{"formula": "amorphous InGaZnO4 cooled from the melt at 270 K/ps", "case": "In atom (bonded to 6 O; 3.83 Å from the defect) at an O vacancy (charge 0; the missing O was bonded to 1 In and 2 Ga; nearest metals Ga at 1.7 Å, In at 2.0 Å, Ga at 2.1 Å, Ga at 3.0 Å and Zn at 3.3 Å)", "xc": "r²SCAN", "remark": "not checked against measurements; a learned potential made the glass; with the core hole its sign may differ", "initial-state ΔBE(In 1s) vs. the In mean in the defect-free film [eV]": 0.40, "defect-induced initial-state shift in the In 1s binding energy of the same atom [eV]": 0.04}